gas-phase reaction Fe(Me-amd)3 + H2O → Fe(OH)(Me-amd)2 + HMe-amd, Me-amd: N,N'-dimethylacetamidinato by PBE0-D3(BJ) (remark: not checked against measurements; the saddle lies below the separated products; a ground state's spin is unsure; the barrier from the reactants' complex may be much higher) → one-step activation enthalpy at 298 K relative to the separated reactants -2.5 kJ mol⁻¹, entropy of activation at 298 K and 1 bar (elementary step, from separated reactants) -179 J/(mol K)
RuCl4(g) + 2 SiH4(g) → Ru(s) + 2 SiCl2(g) + 4 H2(g) by RPBE//rev-vdW-DF2 (remark: this method missed its lab check, putting depositions too far uphill) → electronic energy change of the reaction, ΔE -1.89 eV, free energy of reaction, ΔGr, at 200 °C and a partial pressure of 1 bar for each gas -3.86 eV, free energy of reaction, ΔGr, at 300 °C and a partial pressure of 1 bar for each gas -4.23 eV, free energy of reaction, ΔGr, at 400 °C and a partial pressure of 1 bar for each gas -4.60 eV
uncovered (111) face of iridium, F atom (bonded to Mo; F-Mo 1.86 Å) of intact adsorbed MoF6, adsorbate coverage of 0.98 per nm² by r2SCAN on r2SCAN+rVV10 geometries (remark: partly dissociated, with a bond stretched by over 18%; a charge-transfer final state, so the main line may lie higher) → F Bader charge (core-hole state, incl. hole charge) 0.03 e, extra electrons in the adsorbate's Bader volumes with the core hole relative to the ground state (overestimate of charge transfer) 0.86
Si-Ge oxidation reaction of Si(OH)3-GeH3 (a molecular model of SiGe) with aqueous peroxyacetic acid, 1 M etchant, +3 explicit H2O, multi-step oxidation by LC-ωPBE-D3(BJ)/SMD//B3LYP-D4 (remark: this method missed its lab check; ωB97M-V's barriers for Ge and SiGe are far above those from measured etch rates) → Gibbs free energy barrier at 25 °C (largest rise from the reactants or any preceding minimum) 91.7 kJ mol⁻¹, base-10 logarithm of the per-bond Eyring rate in s⁻¹ at 25 °C and an etchant concentration of 1 mol L⁻¹ -3.3
the reactant complex of the gas-phase reaction Ru(C2H5)Cp(CO)2 + C6H5OH → Ru(OC6H5)(C2H5)(CO)2 + CpH, singlet; second reactant: a molecular model of a phenolic hydroxyl; surface modeled: an oxidised carbon mask, or a resist by r2SCAN-D4//ωB97X-D3(BJ) (remark: not checked against measurements) → 298 K enthalpy referenced to the isolated reactants -29.8 kJ mol⁻¹
OH adlayer on the Si-terminated HfSi(210) surface (b < c < a), slab area 1.07 × 10⁻¹⁴ cm² per cell by rev-vdW-DF2 (remark: lies above a mixture of thinner and denser layers in rev-vdW-DF2) → WF at 5.6 per nm² 4.45 eV, average QTAIM (Bader) charge per adsorbate at 5.6 nm⁻² -0.64 e, WF at 11.2 per nm² 4.51 eV, average QTAIM (Bader) charge per adsorbate at 11.2 nm⁻² -0.67 e
amorphous InGaZnO4 cooled from the melt at 270 K/ps, O atom (bonded to 2 Ga and 1 Zn at 1.83 to 2.00 Å), pristine, quenched model 7 by r2SCAN with semicore states (remark: such values missed their lab check; a learned potential made the glass) → ¹⁷O quadrupolar coupling constant C_Q 5.66 MHz
amorphous Si3N4 surface with 4.3 NH2 nm⁻² and 4.3 NH nm⁻², reaction Ru(PhEt)(Et-chd) → Ru(PhEt)* + Et-chd (Ru(PhEt)(Et-chd) = (1-ethyl-1,4-cyclohexadiene)(ethylbenzene)ruthenium) at a full inhibitor layer of acetylacetone (enol) (bound by Hacac + NH2* → C5H7O2* + NH3; 3.4 per nm²), less one molecule per cell,, 1.16 nm² of surface per supercell by rev-vdW-DF2//r2SCAN+rVV10 (remark: not checked against measurements; its edge-sharing tetrahedra may be unusually reactive; one patch of a glass that a learned potential made; the slab has a lower form) → ΔE_rxn (separated reactants → separated products) 2.31 eV
antipolar orthorhombic (Pbca) ZrO2 with Sc on 6.25% of the cation sites and compensating vacancies on 1.56% of the O sites, clamped to the polar phase's (111) plane at +3% biaxial strain, in its own lowest orientation, one quasi-random Zr30Sc2O63 cell by HSE06 on r2SCAN+rVV10 geometries (remark: not checked against measurements) → computed energy gap (counting any defect levels) 5.18 eV
Rh [Fm-3m], substitutional Ir solute on the Rh site at a coherent (111) twin boundary by PBEsol on r2SCAN geometries (remark: not checked against measurements) → segregation energy at the site closest to the fault plane (negative = bound) 0.011 eV, segregation energy at the lowest-energy site near the fault (negative = bound) -0.005 eV
gaseous Ni(PF3)2, name: bis(trifluorophosphine)nickel by binary-encounter-Bethe (BEB) theory on Hartree-Fock orbitals with an ωB97M-V threshold (remark: not checked against measurements; its ionization threshold is unsure; Hartree-Fock's electronic state may differ from DFT's) → Maxwellian-averaged ionization rate coefficient at an electron temperature of 2 eV 2e-16 m³/s, Maxwellian-averaged ionization rate coefficient at an electron temperature of 3 eV 1.4e-15 m³/s, Maxwellian-averaged ionization rate coefficient at an electron temperature of 5 eV 9.2e-15 m³/s, Maxwellian-averaged ionization rate coefficient at an electron temperature of 10 eV 5.8e-14 m³/s
thermally activated (plasma-free) ALD of Al3Ta on Al3Ta(110) with Al termination, exposures in the order TaF5, Al(CH3)3, H2, doses: 10 Pa for 2 s then 100 Pa for 10 s then 100 Pa for 10 s, with 5 s purges by a mean-field microkinetic model on RPBE//rev-vdW-DF2 (worse than guessing on published processes) (remark: this model missed its lab check; saturation is unsure, as dense layers rebuild the surface; no growth of Al3Ta; that may be false, as this functional puts deposition too far uphill) → net Al growth per cycle at 200 °C 0.00 atoms/nm², net Ta growth per cycle at 200 °C 0.092 atoms/nm²
gas-phase reaction CuBr2 → CuBr + Br by CCSD(T)//PBE0-D3(BJ) (remark: a large T1 diagnostic; the program warned about an electronic state) → enthalpy of bond dissociation at 298 K 191.4 kJ mol⁻¹
Hf1 O4 Zr1 [Pc], pair made of hydrogen at an interstitial site and the oxygen self-interstitial, polar orthorhombic phase, Hf and Zr in alternate (001) planes, charge -1, at a 3-fold site of O, C1 symmetry, atom: the defect's O, with 1 H, 1 Hf, 2 Zr and 4 O as neighbours by DFT (r2SCAN) (remark: further local modes may be missing) → on-site IFC along the stiffest principal axis (rest of the lattice fixed) 48.2 eV/Å², middle eigenvalue of the on-site force-constant matrix with all other atoms held fixed 18.4 eV/Å², smallest eigenvalue of the on-site force-constant matrix with all other atoms held fixed 11.3 eV/Å²
PF + Br⁻ channel of DEA to gaseous PFBr by ωB97M-V//ωB97X-D3(BJ) (remark: not checked against measurements) → reaction threshold energy from thermochemistry at 0 K -0.37 eV
pseudomorphic Al0.25Ga0.75N on GaN(0001), Ga atom (bonded to 4 N at 1.89 to 2.32 Å and 1 H at 1.94 Å; bonded to the added H; 6.0 Å into the Al0.25Ga0.75N from the interface at the Ga face (0001) of GaN) at interstitial H (charge +1; 4.9 Å into the Al0.25Ga0.75N from the interface at the N face (000-1) of GaN) in a stack by HSE06 ΔSCF (remark: atoms' shifts narrowly missed their lab check; one small model of the interface; the alloy is an ordered stand-in) → Ga 2p core-level shift (CLS) referenced to the same atom in the defect-free cell 1.12 eV
H interstitial in amorphous In-Zn-O (In:Zn = 1:2), Δμ = 0 relative to ½H2, EF = CBM, sample 2 with 156 atoms by DD-PBE0 (remark: a learned potential made the glass; not checked against measurements; corrected for the glass's own relaxation) → defect formation energy at the lowest-energy site, q = +1 -1.23 eV
amorphous InGaZnO_x (In/Ga/Zn molar ratio 2/1/2), Zn atom (bonded to 5 O; to 4 O without the defect; 3.84 Å from the defect) at interstitial H (charge +1; as a hydroxyl; nearest metals In at 2.5 Å, Ga at 2.7 Å, In at 2.7 Å, In at 2.9 Å and Ga at 2.9 Å) by DFT (r2SCAN) (remark: such values missed their lab check; a learned potential made the glass) → ⁶⁷Zn NQCC (C_Q) 16.3 MHz, quadrupolar asymmetry parameter ηQ 0.50
an O vacancy near the interface of orthorhombic Hf0.5Zr0.5O2(100) on amorphous SiO2, 3.0 Å into the amorphous SiO2 from interface 1, at a site bonded to 2 Si by TASK (remark: one site in one model; the same calculation in HSE06 missed its lab check) → ε(+2/0) above the valence band of orthorhombic-phase Hf0.5Zr0.5O2 1.89 eV
amorphous In-Zn oxide (In:Zn = 1:5), Zn atom (bonded to 5 O; 3.92 Å from the defect) at an O vacancy holding one H (charge -1; as H on metal; the missing O was bonded to 1 In and 3 Zn; nearest metals Zn at 1.8 Å, Zn at 2.2 Å, In at 2.3 Å, Zn at 2.5 Å and Zn at 3.1 Å) by HSE06 on r2SCAN geometries (remark: such values missed their lab check; a learned potential made the glass; it may ionize in a larger cell; metals trap two of the electrons, and in HSE06 such forms are almost never as stable as charge +1) → ⁶⁷Zn NQCC (C_Q) 31.4 MHz
amorphous Al2O3 with 7.2 OH/nm², reaction O-[C3H9Si]* + Hf(NMe2)4 → O-Hf(NMe2)3* + [C3H9Si]NMe2 (Hf(NMe2)4 = tetrakis(dimethylamido)hafnium) at a full inhibitor layer of (dimethylamino)trimethylsilane (bound by SiMe3(NMe2) + H* → SiC3H9* + C2H7N; 2.7 per nm²), less one molecule per cell,, 10 Pa gas pressure, 1.11 nm² cell by transition-state theory on r2SCAN+rVV10 (remark: not checked against measurements; one patch of a glass that a learned potential made; the slab has a lower form; with estimated vibrations) → log10 of the net rate per site in s⁻¹ at 150 °C, for this reaction in the absence of competing ones -8.8, log10 of the net rate per site in s⁻¹ at 250 °C, for this reaction in the absence of competing ones -8.4, log10 of the net rate per site in s⁻¹ at 350 °C, for this reaction in the absence of competing ones -8.1
an O vacancy near the interface of amorphous HfO2 on amorphous In2O3, 5.4 Å into the amorphous HfO2 from interface 1, total charge 0, reaction: the O vacancy + H2 → 2 H on its cations by hybrid DFT (HSE06) (remark: one path at one site in one model; may include a change elsewhere in the stack; not checked against measurements) → relative energy of the final state (zero: separated neutral site and H2 gas molecule) -1.26 eV
amorphous InGaZnO_x (In/Ga/Zn molar ratio 1/1/4), O atom (bonded to 1 In and 2 Ga; 2.98 Å from the defect) at an O vacancy (charge 0; the missing O was bonded to 1 Ga and 2 Zn; nearest metals Zn at 1.5 Å, Ga at 1.6 Å, Zn at 1.8 Å, Zn at 3.4 Å and In at 3.6 Å) by LAK on r2SCAN geometries (remark: such values missed their lab check; a learned potential made the glass) → ¹⁷O quadrupolar coupling constant C_Q 4.82 MHz
non-crystalline In-Ga oxide of metal composition In:Ga = 3:1, In atom (bonded to 6 O; 2.91 Å from the defect) at interstitial H (charge +1; as a hydroxyl; nearest metals In at 2.5 Å, In at 2.6 Å, In at 2.8 Å, In at 2.9 Å and In at 2.9 Å) by HSE06 on r2SCAN geometries (remark: such values missed their lab check, which had only other elements; a learned potential made the glass) → indium-115 quadrupolar coupling C_Q 148 MHz